| compound | symmetry | method | sizes of spin moments (with spin-orbit coupling, Rh) [μB] |
|---|---|---|---|
| Ba6RhI3Br2 | C2/m | r2SCAN+rVV10 | 0.24 |